PET-OMAD-S (machine-learned potential) gives monoclinic ordered AlP0.5As0.5 (Cm) a shear modulus (Hill average) of 38.66 GPa, a Young's modulus (Hill average) of 99.10 GPa, a Poisson's ratio (Hill average) of 0.282, a Vickers hardness (empirical estimate) of 5.837 GPa, a longitudinal speed of sound in a polycrystal of 6.439 km/s and a transverse speed of sound in a polycrystal of 3.549 km/s.
GFN1-xTB (tight binding) gives tetragonal Ge (P43212) a shear modulus (Hill average) of 37.80 GPa, a Young's modulus (Hill average) of 93.33 GPa, an energy relative to the diamond structure of 157.0 meV/atom, a Poisson's ratio (Hill average) of 0.234 and a Vickers hardness (empirical estimate) of 5.708 GPa. Experiment gives Ge (Fd-3m) a shear modulus of 52 GPa (300 K, sqrt(C44(C11-C12)/2) from single-crystal constants) and a Young's modulus of 132 GPa. Experiment gives Ge (diamond cubic, Fd-3m) a Poisson's ratio of 0.278 (125 to 375 K). Experiment gives Ge (diamond, Fd-3m) a Knoop hardness of 800 kgf/mm², or 7.85 GPa (298 K).
MACE-MPA-0 (machine-learned potential) predicts that tetragonal cesium thallium iodide CsTlI2 (P4/mmm) has a shear modulus (Hill average) of 5.97 GPa, a Young's modulus (Hill average) of 15.45 GPa, an elastic constant C11 of 25.57 GPa, an elastic constant C12 of 6.16 GPa, an elastic constant C13 of 5.66 GPa and an elastic constant C33 of 26.36 GPa.
MACE-MPA-0 (machine-learned potential) predicts that tetragonal intermetallic TiTaNbRu9 (P4mm) has a shear modulus (Hill average) of 93.07 GPa, a Young's modulus (Hill average) of 247.9 GPa, an elastic constant C11 of 334.4 GPa, an elastic constant C12 of 202.1 GPa, an elastic constant C13 of 203.5 GPa and an elastic constant C33 of 325.8 GPa.
PET-MAD-S 1.6 (machine-learned potential) predicts that monoclinic yttrium scandium nitride Y2Sc3N5 (C2/m) has a shear modulus (Hill average) of 138.6 GPa and a Young's modulus (Hill average) of 325.6 GPa.
PBEsol predicts that cubic iron oxide Fe3O4 (F-43m) has a shear modulus (Hill average) of 51.03 GPa, a Young's modulus (Hill average) of 137.0 GPa, a largest spin moment on one atom of 3.412 μB, a Poisson's ratio (Hill average) of 0.343, a longitudinal speed of sound in a polycrystal of 6.321 km/s and a transverse speed of sound in a polycrystal of 3.091 km/s. In the lab, Fe3O4 (Fd-3m) shows an ordered moment of 4 μB (powder, for Fe, 298 K, A (tetrahedral) site, room temperature uncertain). In the lab, Fe3O4 (magnetite, Fd-3m) shows a Young's modulus of 219 GPa (mineral average), a Poisson's ratio of 0.26 and a longitudinal speed of sound of 7400 m/s (average over directions). In the lab, Fe3O4 (magnetite, inverse spinel, Fd-3m) shows a shear modulus of 60.3 GPa (single crystal, Voigt-Reuss-Hill average from single-crystal constants, GHz ultrasonic interferometry) and a transverse speed of sound of 3407 m/s (single crystal, isotropic aggregate average from single-crystal constants, GHz ultrasonic interferometry).
MACE-MPA-0 (machine-learned potential) gives Mg3Si2GeAs6 (P31m) a shear modulus (Hill average) of 13.01 GPa, a Young's modulus (Hill average) of 35.46 GPa, an elastic constant C11 of 53.38 GPa, an elastic constant C12 of 36.23 GPa, an elastic constant C13 of 29.32 GPa and an elastic constant C33 of 99.66 GPa.
PET-OMat-S (machine-learned potential) predicts that cubic intermetallic TiMoCoNi (F-43m) has a shear modulus (Hill average) of 64.44 GPa, a Young's modulus (Hill average) of 173.6 GPa, an elastic constant C11 of 245.1 GPa, an elastic constant C12 of 160.6 GPa, an elastic constant C44 of 85.51 GPa and a Poisson's ratio (Hill average) of 0.347.
r2SCAN predicts that tetragonal ordered InP0.5Sb0.5 (P-4m2) has a shear modulus (Hill average) of 26.94 GPa, a Young's modulus (Hill average) of 69.22 GPa, an elastic constant C11 of 95.93 GPa, an elastic constant C12 of 23.56 GPa, an elastic constant C13 of 41.13 GPa and an elastic constant C33 of 78.14 GPa.
EAM (force field) predicts that monoclinic intermetallic Fe3PtNi2 (C2/m) has a shear modulus (Hill average) of 46.31 GPa and a Young's modulus (Hill average) of 126.8 GPa.
PET-OMat-S (machine-learned potential) predicts that Mg2CdZnTe4 (Pm) has a shear modulus (Hill average) of 13.84 GPa and a Young's modulus (Hill average) of 36.76 GPa.
GFN1-xTB (tight binding) predicts that monoclinic intermetallic W7Cr (C2/m) has a shear modulus (Hill average) of 132.8 GPa, a Young's modulus (Hill average) of 344.1 GPa, a Poisson's ratio (Hill average) of 0.295, a longitudinal speed of sound in a polycrystal of 5.209 km/s, a transverse speed of sound in a polycrystal of 2.807 km/s and an elastic Debye temperature of 366.6 K.
PBE+D3(BJ) predicts that trigonal AgSbI4 (P3m1) has a shear modulus (Hill average) of 2.72 GPa, a Young's modulus (Hill average) of 7.91 GPa, an elastic constant C11 of 33.57 GPa, an elastic constant C12 of 25.48 GPa, an elastic constant C13 of 26.46 GPa and an elastic constant C33 of 51.57 GPa.
r2SCAN gives cubic perovskite CsCdBr3 (Pm-3m) a shear modulus (Hill average) of 14.26 GPa, a Young's modulus (Hill average) of 36.81 GPa, an elastic constant C11 of 52.77 GPa, an elastic constant C12 of 17.69 GPa, an elastic constant C44 of 12.41 GPa and a Poisson's ratio (Hill average) of 0.291. Experiment gives CsCdBr3 (hexagonal, P63/mmc) a shear modulus of 4.5 GPa (G44 = G55 component).
RPBE predicts that wurtzite GaAs (remark: doubtful: differences from other cells or methods may come from unequal k-meshes, smearings or other settings) has a shear modulus (Hill average) of 38.69 GPa, a Young's modulus (Hill average) of 94.45 GPa, a transverse speed of sound in a polycrystal of 2.840 km/s and an elastic Debye temperature of 319.8 K. Experiment gives GaAs (F-43m) a shear modulus of 46.6 GPa, a Young's modulus of 117 GPa and a transverse speed of sound of 3.35 km/s (single crystal, 300 K, piezoelectrically active shear mode). Experiment gives GaAs (zincblende, F-43m) a Debye temperature of 344 K (300 K).
MACE-MPA-0 (machine-learned potential) predicts that Fe3Co6GeSi2 (P-3m1) has a shear modulus (Hill average) of 77.86 GPa, a Young's modulus (Hill average) of 209.7 GPa, an elastic constant C11 of 383.3 GPa, an elastic constant C12 of 169.0 GPa, an elastic constant C13 of 132.0 GPa and an elastic constant C33 of 423.5 GPa.
Stillinger-Weber (force field) gives cinnabar-phase CdTe a shear modulus (Hill average) of 5.98 GPa, a Young's modulus (Hill average) of 16.62 GPa, an energy relative to the wurtzite structure of 276.5 meV/atom, a Poisson's ratio (Hill average) of 0.390, a longitudinal speed of sound in a polycrystal of 2.327 km/s and a transverse speed of sound in a polycrystal of 0.987 km/s. In the lab, CdTe (F-43m) shows a shear modulus of 14.2 GPa and a Poisson's ratio of 0.4. In the lab, CdTe (zincblende, F-43m) shows a Young's modulus of 37 GPa, a longitudinal speed of sound of 3.4 km/s (300 K) and a transverse speed of sound of 1.7 km/s (300 K).
LDA predicts that trigonal Ge3SSe2 (P-3m1) has a shear modulus (Hill average) of 54.67 GPa, a Young's modulus (Hill average) of 130.7 GPa, an elastic constant C11 of 140.1 GPa, an elastic constant C12 of 28.19 GPa, an elastic constant C13 of 46.73 GPa and an elastic constant C33 of 119.9 GPa.
PET-OMAD-S (machine-learned potential) predicts that monoclinic ordered NbAs0.25P0.75 (C2) has a shear modulus (Hill average) of 88.92 GPa and a Young's modulus (Hill average) of 227.8 GPa.
EAM (force field) gives tetragonal intermetallic Cu2Co3Ni3 (P4mm) a shear modulus (Hill average) of 72.21 GPa, a Young's modulus (Hill average) of 189.5 GPa, an elastic constant C11 of 220.2 GPa, an elastic constant C12 of 142.0 GPa, an elastic constant C13 of 142.0 GPa and an elastic constant C33 of 219.9 GPa.
PBEsol gives wurtzite MgS (started as Cmc21) a shear modulus (Hill average) of 17.81 GPa, a Young's modulus (Hill average) of 48.48 GPa, an energy relative to the rocksalt structure of 69.34 meV/atom, a Poisson's ratio (Hill average) of 0.361 and a longitudinal speed of sound in a polycrystal of 6.282 km/s.
PBE gives trigonal PbAs2O6 (P-31m) a shear modulus (Hill average) of 54.38 GPa, a Young's modulus (Hill average) of 140.5 GPa, an elastic constant C11 of 251.9 GPa, an elastic constant C12 of 101.0 GPa and an elastic constant C13 of 57.22 GPa.
PET-MAD-S 1.6 (machine-learned potential) predicts that rhombohedral HfSiC2 (R3m) has a shear modulus (Hill average) of 62.65 GPa, a Young's modulus (Hill average) of 166.0 GPa, an elastic constant C11 of 277.7 GPa, an elastic constant C12 of 84.08 GPa, an elastic constant C13 of 92.21 GPa and an elastic constant C33 of 334.8 GPa.
PET-MAD-S 1.6 (machine-learned potential) gives rock-salt InN (Fm-3m) (on the lattice of ZrN) a shear modulus (Hill average) of 119.0 GPa, a Young's modulus (Hill average) of 302.0 GPa, an elastic constant C11 of 341.6 GPa, an elastic constant C12 of 156.4 GPa, an elastic constant C44 of 140.6 GPa and a Poisson's ratio (Hill average) of 0.269.